First-principles data

AlNbO4 (F-43m); HSE06; bulk modulus: 103 GPa
MgSbS (Pmn21); PBEsol; energy of formation: -0.60 eV/atom